Computed values

Compound; Space group; Method; Electronic DOS at the Fermi energy [per eV per atom]
Sc12FeIn3; Cmmm, no. 65; r2SCAN; 0.67